DFT results

At the optB88-vdW//rev-vdW-DF2 level, tmeda adsorbed on Si-terminated CoSi2(111) precovered with 2.7 Co per nm² (1.12 nm² cell, tmeda: tetramethylethylenediamine) (remark: the same calculation in rev-vdW-DF2 missed its lab check on clean surfaces) shows an adsorption energy (negative if bound) of -2.35 eV and a change in adsorption energy from the clean surface (positive if weaker) of -0.65 eV.

According to harmonic transition-state theory on r2SCAN+rVV10//rev-vdW-DF2, the reaction SiCl* + H* → HCl* + Si* on Rh(211) (remark: the same calculation in rev-vdW-DF2 missed its lab check on barriers; the energy of spin polarization is rev-vdW-DF2's; may be too high, as its change with spin is borrowed; the path may rise further; only an estimate, as no saddle converged; the slab's lower magnetic state isn't used; a reactant or product has no intact minimum) has a log10 of the forward rate constant in s⁻¹ (200 °C, per site at unit coverages) of -20.9, a log10 of the forward rate constant in s⁻¹ (300 °C, per site at unit coverages) of -14.8 and a log10 of the forward rate constant in s⁻¹ (400 °C, per site at unit coverages) of -10.4.

According to DD-PBE0 on HSE06 geometries, a vacancy–Si defect pair (v_Al–Si_Al) in α-Al2O3 (R-3c) (charge -1, spin 1/2, about C1 symmetry, nucleus: Al with 6 O at 1.91 to 1.93 Å, part of the defect, 3.75 Å from the atom with the most spin) has a quadrupole coupling eQVzz/h of ²⁷Al of 3.70 MHz and a net spin on the atom (in its Voronoi cell) of 0.000 electrons.

At the a collision-limit estimate on ωB97M-V//PBE0-D3(BJ) level, the gas-phase reaction Y(nacnac)3 → Y(nacnac)2 + nacnac (nacnac: N,N'-dimethyl-2,4-pentanediiminato) (remark: not checked against measurements; the functionals disagree widely) shows a log10 of an upper bound on the high-pressure rate constant in s⁻¹ (200 °C) of -32.3, a log10 of an upper bound on the high-pressure rate constant in s⁻¹ (300 °C) of -22.9 and a log10 of an upper bound on the high-pressure rate constant in s⁻¹ (400 °C) of -16.3.